{"formula": "Al vacancy close to the SiO2/Al0.25Ga0.75N interface for the two polar orientations of Al0.25Ga0.75N", "case": "5.9 Å into the Al0.25Ga0.75N from interface 1, the metal face, (0001), of Al0.25Ga0.75N against SiO2, at a site bonded to 4 N", "xc": "HISS", "remark": "one site in one model; not converged with the cell's size; an unsure charge correction; the same calculation in HSE06 missed its lab check", "transition level above valence band of Al0.25Ga0.75N (-1/-2) [eV]": 2.12, "transition level above valence band of Al0.25Ga0.75N (-2/-3) [eV]": 2.62}
{"formula": "N vacancy close to the Si3N4/Al0.25Ga0.75N interface for the two polar orientations of Al0.25Ga0.75N", "case": "5.5 Å into the amorphous Si3N4 from interface 1, the metal face, (0001), of Al0.25Ga0.75N against Si3N4, at a site bonded to 3 Si", "xc": "DFT (r2SCAN)", "remark": "one site in one model; a metastable level in HSE06; the defect moves or rebonds away from this site; the same calculation in HSE06 missed its lab check", "transition level above valence band of Al0.25Ga0.75N (+1/0) [eV]": 2.55, "transition level above valence band of Al0.25Ga0.75N (0/-1) [eV]": 1.42}
{"formula": "N on O's site near the interface of Al2O3 on Al0.25Ga0.75N(0001)", "case": "0.7 Å into the amorphous Al2O3 from interface 1, the Ga face, (0001), of Al0.25Ga0.75N against Al2O3, at a site bonded to 2 Al + 1 Ga", "xc": "HISS", "remark": "one site in one model; the same calculation in HSE06 missed its lab check", "transition level above valence band of Al0.25Ga0.75N (+2/+1) [eV]": 1.02, "transition level above valence band of Al0.25Ga0.75N (+1/0) [eV]": 1.61, "transition level above valence band of Al0.25Ga0.75N (0/-1) [eV]": 3.00}